Relaxed structures from a DFT study of Fe on Mo's site at the 1/2⟨111⟩ 71° mixed dislocation in Mo (Im-3m)

They can include metastable forms and reference structures, such as a clean host or a free molecule. Learned potentials proposed many of the starting structures, and made any amorphous part.

The defect in the dipole's cell (FeMo608, net moment 1 μB), relaxed in PBEsol with the first 417 atoms held:
609
Lattice="37.2058 0 -0.4518 1.2365 31.0146 0.4354 0 0 8.1315" pbc="T T T"
Mo 36.503 13.11 -0.17
Mo 25.064 1.937 -0.149
Mo 32.927 1.933 -0.083
Mo 28.993 4.07 -0.117
Mo 36.82 4.25 -0.085
Mo 21.181 4.267 -0.144
Mo 25.13 6.333 -0.12
Mo 32.86 6.316 -0.112
Mo 17.371 6.608 -0.111
Mo 28.992 8.49 -0.117
Mo 36.648 8.634 -0.127
Mo 21.357 8.67 -0.1
Mo 32.789 10.741 -0.128
Mo 25.204 10.775 -0.101
Mo 21.506 13.174 -0.055
Mo 13.905 9.036 0.001
Mo 17.725 11.089 -0.047
Mo 14.124 13.567 0.037
Mo 17.855 15.637 0.018
Mo 10.41 11.468 0.111
Mo 10.399 15.875 0.106
Mo 6.924 9.01 0.228
Mo 6.688 13.537 0.182
Mo 2.95 15.581 0.2
Mo 22.271 30.952 0.219
Mo 3.434 6.584 0.337
Mo 3.089 11.046 0.273
Mo 3.693 2.279 0.429
Mo 7.634 4.643 0.438
Mo 38.205 30.953 0.424
Mo 7.77 0.3 0.521
Mo 15.705 0.194 0.643
Mo 11.747 2.535 0.604
Mo 19.779 2.158 0.719
Mo 15.888 4.507 0.737
Mo 11.963 6.821 0.708
Mo 27.685 1.873 0.775
Mo 35.569 2.031 0.842
Mo 31.592 4.093 0.797
Mo 23.794 4.17 0.767
Mo 27.705 6.286 0.785
Mo 35.445 6.386 0.794
Mo 19.969 6.503 0.786
Mo 31.546 8.502 0.784
Mo 23.896 8.584 0.795
Mo 16.336 8.886 0.841
Mo 27.727 10.72 0.792
Mo 35.31 10.815 0.764
Mo 20.198 10.967 0.831
Mo 16.582 13.432 0.902
Mo 5.072 28.987 0.946
Mo 9.275 9.206 1.041
Mo 12.848 11.391 0.952
Mo 9.16 13.642 1.036
Mo 12.898 15.846 0.98
Mo 16.654 17.957 0.961
Mo 9.136 18.08 1.014
Mo 5.331 20.204 1.024
Mo 12.914 20.298 0.997
Mo 16.745 22.435 0.993
Mo 9.094 22.517 1.004
Mo 5.196 24.632 0.994
Mo 12.935 24.733 1.003
Mo 16.847 26.849 1.021
Mo 9.049 26.926 0.991
Mo 12.955 29.146 1.013
Mo 5.542 11.198 1.137
Mo 5.418 15.718 1.07
Mo 20.862 28.861 1.069
Mo 6.079 6.699 1.244
Mo 1.978 8.735 1.219
Mo 1.771 13.242 1.159
Mo 2.253 4.361 1.279
Mo 2.436 0.066 1.365
Mo 6.379 2.417 1.367
Mo 10.411 0.344 1.469
Mo 10.405 4.759 1.465
Mo 18.37 0.067 1.57
Mo 22.428 2.039 1.639
Mo 14.434 2.425 1.569
Mo 30.302 1.872 1.702
Mo 26.396 4.1 1.68
Mo 34.199 4.157 1.712
Mo 18.549 4.379 1.656
Mo 30.28 6.28 1.691
Mo 22.553 6.41 1.687
Mo 14.726 6.717 1.691
Mo 26.442 8.519 1.693
Mo 34.1 8.553 1.686
Mo 18.83 8.77 1.719
Mo 30.258 10.707 1.687
Mo 22.694 10.862 1.719
Mo 15.277 11.234 1.798
Mo 19.039 13.299 1.776
Mo 11.562 9.219 1.891
Mo 11.65 13.653 1.893
Mo 7.902 15.827 1.942
Mo 15.384 15.757 1.855
Mo 11.649 18.09 1.903
Mo 15.437 20.244 1.889
Mo 7.852 20.278 1.916
Mo 3.993 22.384 1.915
Mo 11.648 22.529 1.905
Mo 7.78 24.703 1.9
Mo 15.511 24.686 1.909
Mo 3.821 26.769 1.873
Mo 11.648 26.949 1.905
Mo 7.714 29.086 1.871
Mo 15.577 29.082 1.937
Mo 7.973 11.368 1.982
Mo 4.231 13.387 2.03
Mo 4.138 17.908 1.959
Mo 0.83 6.478 2.149
Mo 4.482 8.855 2.097
Mo 0.609 10.919 2.105
Mo 1.02 2.149 2.216
Mo 4.919 4.491 2.198
Mo 8.834 6.815 2.218
Mo 35.532 30.827 2.206
Mo 5.109 0.192 2.293
Mo 9.07 2.532 2.331
Mo 13.05 0.301 2.416
Mo 17.114 2.289 2.507
Mo 13.177 4.653 2.495
Mo 36.503 13.11 2.54
Mo 25.064 1.937 2.562
Mo 32.927 1.933 2.628
Mo 28.993 4.07 2.593
Mo 36.82 4.25 2.625
Mo 21.181 4.267 2.567
Mo 25.13 6.333 2.59
Mo 32.86 6.316 2.599
Mo 17.371 6.608 2.6
Mo 28.992 8.49 2.594
Mo 36.648 8.634 2.584
Mo 21.357 8.67 2.61
Mo 32.789 10.741 2.583
Mo 25.204 10.775 2.61
Mo 13.905 9.036 2.712
Mo 17.725 11.089 2.663
Mo 21.506 13.174 2.656
Mo 14.124 13.567 2.748
Mo 17.855 15.637 2.729
Mo 2.414 28.87 2.735
Mo 10.41 11.467 2.822
Mo 10.399 15.875 2.816
Mo 6.629 18.014 2.839
Mo 14.158 18.044 2.789
Mo 2.826 20.1 2.846
Mo 17.947 20.157 2.78
Mo 10.383 20.311 2.812
Mo 6.541 22.465 2.813
Mo 14.199 22.5 2.805
Mo 2.604 24.541 2.802
Mo 18.088 24.609 2.811
Mo 10.36 24.739 2.807
Mo 6.441 26.862 2.786
Mo 14.244 26.919 2.819
Mo 10.339 29.147 2.796
Mo 6.924 9.01 2.939
Mo 6.688 13.537 2.893
Mo 2.95 15.581 2.911
Mo 18.212 28.98 2.86
Mo 22.271 30.952 2.93
Mo 3.434 6.584 3.047
Mo 3.089 11.046 2.983
Mo 3.693 2.279 3.139
Mo 7.634 4.643 3.148
Mo 38.205 30.953 3.135
Mo 7.77 0.3 3.232
Mo 11.747 2.535 3.315
Mo 15.705 0.194 3.353
Mo 19.779 2.158 3.43
Mo 15.888 4.507 3.448
Mo 11.963 6.821 3.419
Mo 27.685 1.873 3.485
Mo 31.592 4.093 3.508
Mo 23.794 4.17 3.477
Mo 27.705 6.286 3.495
Mo 35.445 6.386 3.505
Mo 19.969 6.503 3.497
Mo 31.546 8.502 3.495
Mo 23.896 8.584 3.505
Mo 27.727 10.72 3.502
Mo 35.31 10.815 3.475
Mo 20.198 10.967 3.542
Mo 35.569 2.031 3.553
Mo 16.336 8.886 3.552
Mo 16.582 13.432 3.612
Mo 12.848 11.391 3.662
Mo 9.16 13.642 3.746
Mo 12.898 15.846 3.691
Mo 16.654 17.957 3.672
Mo 9.136 18.08 3.725
Mo 5.331 20.204 3.735
Mo 12.914 20.298 3.707
Mo 16.745 22.435 3.704
Mo 9.094 22.517 3.714
Mo 5.196 24.632 3.704
Mo 12.935 24.733 3.714
Mo 16.847 26.849 3.732
Mo 9.049 26.926 3.701
Mo 5.072 28.987 3.657
Mo 12.955 29.146 3.724
Mo 9.274 9.205 3.752
Mo 5.542 11.198 3.848
Mo 5.418 15.718 3.78
Mo 20.862 28.861 3.78
Mo 1.978 8.735 3.929
Mo 1.771 13.242 3.869
Mo 2.253 4.361 3.99
Mo 6.079 6.699 3.954
Mo 2.436 0.066 4.075
Mo 6.379 2.417 4.078
Mo 10.411 0.344 4.179
Mo 10.405 4.759 4.176
Mo 18.37 0.067 4.28
Mo 22.428 2.039 4.349
Mo 14.434 2.425 4.279
Mo 30.302 1.872 4.413
Mo 26.396 4.1 4.39
Mo 34.199 4.157 4.423
Mo 18.549 4.379 4.367
Mo 30.28 6.28 4.402
Mo 22.553 6.41 4.398
Mo 14.726 6.717 4.402
Mo 26.442 8.519 4.404
Mo 34.1 8.553 4.396
Mo 18.83 8.77 4.429
Mo 30.258 10.707 4.397
Mo 22.694 10.862 4.429
Mo 15.277 11.234 4.509
Mo 19.039 13.299 4.487
Mo 11.562 9.219 4.602
Mo 11.65 13.653 4.603
Mo 15.384 15.757 4.565
Mo 11.649 18.09 4.613
Mo 15.437 20.244 4.6
Mo 7.852 20.278 4.627
Mo 3.993 22.384 4.626
Mo 11.648 22.529 4.616
Mo 7.78 24.703 4.61
Mo 15.511 24.686 4.619
Mo 3.821 26.769 4.584
Mo 11.648 26.949 4.616
Mo 7.714 29.086 4.581
Mo 15.577 29.082 4.647
Mo 7.973 11.368 4.693
Mo 4.231 13.387 4.741
Mo 7.902 15.827 4.653
Mo 4.138 17.908 4.669
Mo 4.482 8.855 4.808
Mo 0.609 10.919 4.816
Mo 1.02 2.149 4.926
Mo 4.919 4.491 4.909
Mo 0.83 6.478 4.86
Mo 8.834 6.815 4.928
Mo 35.532 30.827 4.917
Mo 5.109 0.192 5.004
Mo 9.07 2.532 5.041
Mo 13.05 0.301 5.126
Mo 17.114 2.289 5.218
Mo 13.177 4.653 5.205
Mo 25.064 1.937 5.272
Mo 32.927 1.933 5.338
Mo 28.993 4.07 5.304
Mo 36.82 4.25 5.336
Mo 21.181 4.267 5.277
Mo 25.13 6.333 5.301
Mo 32.86 6.316 5.309
Mo 17.371 6.608 5.31
Mo 28.992 8.49 5.304
Mo 36.648 8.634 5.294
Mo 21.357 8.67 5.321
Mo 32.788 10.741 5.293
Mo 25.204 10.775 5.32
Mo 36.503 13.11 5.251
Mo 13.905 9.036 5.422
Mo 17.725 11.089 5.374
Mo 21.506 13.174 5.366
Mo 17.855 15.637 5.439
Mo 2.414 28.87 5.445
Mo 10.41 11.467 5.532
Mo 14.124 13.567 5.459
Mo 10.399 15.875 5.527
Mo 14.158 18.044 5.5
Mo 17.947 20.157 5.49
Mo 10.383 20.311 5.522
Mo 6.541 22.465 5.524
Mo 14.199 22.5 5.516
Mo 2.604 24.541 5.512
Mo 18.088 24.609 5.522
Mo 10.36 24.739 5.518
Mo 6.441 26.862 5.497
Mo 14.244 26.919 5.529
Mo 10.339 29.147 5.507
Mo 6.924 9.01 5.649
Mo 6.688 13.537 5.603
Mo 2.95 15.581 5.621
Mo 6.629 18.014 5.55
Mo 2.826 20.1 5.556
Mo 18.212 28.98 5.57
Mo 22.271 30.952 5.64
Mo 3.089 11.046 5.694
Mo 3.693 2.279 5.85
Mo 3.434 6.584 5.758
Mo 38.205 30.953 5.845
Mo 7.77 0.3 5.942
Mo 7.634 4.642 5.859
Mo 11.747 2.535 6.025
Mo 15.705 0.194 6.064
Mo 19.779 2.158 6.14
Mo 11.963 6.821 6.129
Mo 27.685 1.873 6.196
Mo 31.592 4.093 6.218
Mo 23.794 4.17 6.188
Mo 15.888 4.507 6.158
Mo 27.705 6.286 6.206
Mo 35.445 6.386 6.215
Mo 19.969 6.503 6.207
Mo 31.546 8.502 6.205
Mo 23.896 8.584 6.216
Mo 27.727 10.72 6.213
Mo 35.31 10.815 6.185
Mo 35.569 2.031 6.263
Mo 16.336 8.886 6.262
Mo 20.198 10.967 6.252
Mo 16.582 13.432 6.323
Mo 12.848 11.39 6.373
Mo 12.898 15.846 6.401
Mo 16.654 17.957 6.382
Mo 9.136 18.08 6.435
Mo 5.331 20.204 6.445
Mo 12.914 20.298 6.418
Mo 16.745 22.435 6.415
Mo 9.094 22.517 6.425
Mo 5.196 24.632 6.415
Mo 12.935 24.733 6.424
Mo 16.847 26.849 6.442
Mo 9.049 26.926 6.412
Mo 5.072 28.987 6.367
Mo 12.955 29.146 6.434
Mo 9.274 9.206 6.463
Mo 9.16 13.642 6.457
Mo 5.418 15.718 6.491
Mo 20.862 28.861 6.49
Mo 1.978 8.735 6.64
Mo 5.542 11.198 6.558
Mo 1.771 13.242 6.58
Mo 2.253 4.361 6.7
Mo 6.079 6.699 6.665
Mo 2.436 0.066 6.786
Mo 6.379 2.417 6.789
Mo 10.411 0.344 6.89
Mo 10.405 4.758 6.887
Mo 18.37 0.067 6.991
Mo 14.434 2.425 6.99
Mo 30.302 1.872 7.124
Mo 22.428 2.039 7.06
Mo 26.396 4.1 7.101
Mo 34.199 4.157 7.134
Mo 18.549 4.379 7.078
Mo 30.28 6.28 7.113
Mo 22.553 6.41 7.109
Mo 14.726 6.717 7.113
Mo 26.442 8.519 7.115
Mo 34.1 8.553 7.107
Mo 18.83 8.77 7.14
Mo 30.258 10.707 7.108
Mo 22.694 10.862 7.14
Mo 15.277 11.234 7.22
Mo 19.039 13.299 7.198
Mo 11.562 9.219 7.313
Mo 11.65 13.653 7.314
Mo 15.384 15.757 7.276
Mo 11.649 18.09 7.324
Mo 15.437 20.244 7.311
Mo 7.852 20.278 7.338
Mo 3.993 22.384 7.337
Mo 11.648 22.529 7.327
Mo 7.78 24.703 7.321
Mo 15.511 24.686 7.33
Mo 3.821 26.769 7.295
Mo 11.648 26.949 7.327
Mo 7.714 29.086 7.292
Mo 7.973 11.368 7.404
Mo 7.902 15.827 7.364
Mo 4.138 17.908 7.38
Mo 15.577 29.082 7.358
Mo 4.482 8.855 7.519
Mo 0.609 10.919 7.527
Mo 4.231 13.387 7.452
Mo 1.02 2.149 7.637
Mo 4.919 4.491 7.62
Mo 0.83 6.478 7.571
Mo 8.834 6.815 7.639
Mo 35.532 30.827 7.627
Mo 5.109 0.192 7.715
Mo 13.05 0.301 7.837
Mo 9.07 2.532 7.752
Mo 17.114 2.289 7.929
Mo 13.177 4.653 7.916
Mo 14.158 18.044 8.211
Mo 17.947 20.157 8.201
Mo 10.383 20.311 8.233
Mo 6.541 22.465 8.235
Mo 14.199 22.5 8.227
Mo 2.604 24.541 8.223
Mo 18.088 24.609 8.233
Mo 10.36 24.739 8.229
Mo 6.441 26.862 8.208
Mo 14.244 26.919 8.24
Mo 2.414 28.87 8.156
Mo 10.339 29.147 8.218
Mo 6.629 18.014 8.261
Mo 2.826 20.1 8.267
Mo 18.212 28.98 8.281
Mo 32.737 15.202 -0.158
Mo 28.993 12.931 -0.116
Mo 25.256 15.259 -0.07
Mo 21.602 17.721 0.01
Mo 25.366 19.785 -0.019
Mo 21.816 22.251 0.066
Mo 25.952 24.281 0.097
Mo 22.102 26.637 0.132
Mo 26.222 28.575 0.229
Mo 30.262 26.248 0.342
Mo 30.229 30.672 0.325
Mo 34.266 28.607 0.426
Mo 35.075 19.841 0.645
Mo 34.571 24.323 0.552
Mo 35.218 15.311 0.715
Mo 31.474 17.39 0.743
Mo 31.222 21.899 0.699
Mo 31.506 12.943 0.772
Mo 23.987 13.062 0.826
Mo 27.743 15.171 0.804
Mo 27.784 19.63 0.83
Mo 20.32 15.509 0.894
Mo 24.058 17.585 0.881
Mo 24.313 22.128 0.935
Mo 20.444 20.053 0.955
Mo 1.448 22.283 1.022
Mo 20.678 24.516 1
Mo 1.184 26.657 0.962
Mo 1.659 17.78 1.081
Mo 28.811 24.113 1.095
Mo 24.774 26.496 1.055
Mo 24.941 30.817 1.149
Mo 28.902 28.467 1.196
Mo 32.871 30.72 1.27
Mo 33.019 26.386 1.364
Mo 36.951 28.742 1.361
Mo 37.539 19.981 1.513
Mo 33.643 22.034 1.54
Mo 37.208 24.434 1.452
Mo 37.688 15.442 1.586
Mo 33.942 17.501 1.599
Mo 30.21 19.575 1.65
Mo 26.483 12.974 1.708
Mo 34.011 13.009 1.658
Mo 30.242 15.15 1.678
Mo 26.512 17.441 1.746
Mo 26.751 21.957 1.736
Mo 22.784 15.38 1.769
Mo 19.135 17.845 1.842
Mo 22.917 19.929 1.83
Mo 19.287 22.35 1.887
Mo 23.287 24.408 1.896
Mo 19.464 26.751 1.931
Mo 27.495 26.33 2.02
Mo 23.537 28.722 1.995
Mo 27.593 30.71 2.089
Mo 31.575 28.488 2.178
Mo 31.816 24.204 2.313
Mo 35.727 26.532 2.304
Mo 36.128 22.17 2.395
Mo 36.4 17.643 2.465
Mo 32.639 19.687 2.496
Mo 28.993 12.93 2.594
Mo 32.736 15.203 2.552
Mo 25.257 15.261 2.64
Mo 28.99 17.37 2.597
Mo 29.052 21.809 2.559
Mo 21.602 17.72 2.721
Mo 25.359 19.775 2.693
Mo 21.816 22.25 2.777
Mo 25.948 24.284 2.807
Mo 22.102 26.636 2.842
Mo 26.224 28.572 2.941
Mo 30.229 30.672 3.035
Mo 30.251 26.254 3.05
Mo 34.266 28.606 3.136
Mo 34.566 24.322 3.257
Mo 35.219 15.309 3.425
Mo 35.075 19.84 3.354
Mo 31.505 12.944 3.483
Mo 23.987 13.061 3.536
Mo 27.742 15.17 3.516
Mo 31.473 17.394 3.451
Mo 27.786 19.622 3.538
Mo 31.317 21.824 3.464
Mo 20.32 15.51 3.604
Mo 24.058 17.584 3.594
Mo 24.316 22.128 3.644
Mo 20.445 20.054 3.666
Mo 1.45 22.283 3.732
Mo 20.679 24.515 3.71
Mo 1.184 26.657 3.672
Mo 1.659 17.781 3.791
Mo 28.736 24.179 3.84
Mo 24.776 26.496 3.766
Mo 28.902 28.472 3.907
Mo 24.942 30.816 3.859
Mo 32.872 30.721 3.981
Mo 33.016 26.381 4.071
Mo 36.951 28.742 4.072
Mo 37.539 19.979 4.222
Mo 37.207 24.433 4.162
Mo 37.688 15.443 4.297
Mo 33.941 17.5 4.308
Mo 33.677 22.027 4.267
Mo 26.484 12.976 4.419
Mo 34.011 13.01 4.368
Mo 30.242 15.148 4.387
Mo 30.211 19.567 4.375
Mo 22.785 15.381 4.479
Mo 26.517 17.451 4.457
Mo 22.917 19.931 4.542
Mo 26.733 21.96 4.472
Mo 19.135 17.845 4.553
Mo 19.287 22.35 4.598
Mo 23.285 24.408 4.607
Mo 19.464 26.751 4.641
Mo 27.506 26.326 4.748
Mo 23.537 28.722 4.705
Mo 27.594 30.71 4.799
Mo 31.574 28.487 4.886
Mo 31.83 24.199 5.018
Mo 35.729 26.531 5.013
Mo 36.141 22.168 5.108
Mo 36.399 17.643 5.176
Mo 32.644 19.672 5.22
Mo 28.992 12.93 5.305
Mo 32.737 15.204 5.263
Mo 28.99 17.368 5.31
Mo 29.037 21.776 5.331
Mo 25.256 15.259 5.351
Mo 21.602 17.721 5.431
Mo 25.363 19.783 5.409
Mo 21.822 22.25 5.488
Mo 25.946 24.289 5.52
Mo 22.103 26.636 5.553
Mo 26.224 28.573 5.651
Mo 30.23 30.672 5.746
Mo 30.258 26.249 5.77
Mo 34.265 28.606 5.846
Mo 34.571 24.325 5.969
Mo 35.219 15.309 6.135
Mo 35.077 19.836 6.067
Mo 31.506 12.943 6.193
Mo 23.987 13.062 6.247
Mo 27.743 15.173 6.225
Mo 31.477 17.382 6.163
Mo 31.29 21.84 6.201
Mo 20.32 15.509 6.315
Mo 24.059 17.585 6.304
Mo 27.785 19.625 6.265
Mo 20.445 20.054 6.376
Mo 24.324 22.131 6.362
Mo 1.45 22.283 6.442
Mo 20.678 24.515 6.42
Mo 1.184 26.657 6.383
Mo 1.659 17.78 6.502
Mo 24.777 26.495 6.478
Mo 28.786 24.093 6.587
Mo 28.903 28.469 6.62
Mo 24.941 30.817 6.57
Mo 32.871 30.72 6.691
Mo 33.027 26.39 6.779
Mo 36.951 28.742 6.782
Mo 37.54 19.978 6.934
Mo 37.208 24.433 6.873
Mo 37.688 15.442 7.007
Mo 33.942 17.501 7.023
Mo 33.673 22.027 6.976
Mo 26.484 12.974 7.129
Mo 34.011 13.01 7.079
Mo 30.241 15.148 7.099
Mo 30.212 19.567 7.086
Mo 22.784 15.382 7.19
Mo 26.515 17.447 7.167
Mo 26.788 21.998 7.21
Mo 19.135 17.845 7.263
Mo 22.917 19.931 7.252
Mo 19.289 22.35 7.308
Mo 23.284 24.408 7.318
Mo 19.464 26.751 7.352
Mo 23.537 28.722 7.415
Mo 27.508 26.318 7.452
Mo 27.594 30.709 7.51
Mo 31.575 28.486 7.598
Mo 31.868 24.217 7.726
Mo 35.729 26.532 7.725
Mo 36.137 22.169 7.821
Mo 36.4 17.643 7.887
Mo 32.635 19.684 7.931
Mo 28.988 17.369 8.021
Fe 29.012 21.618 8.013
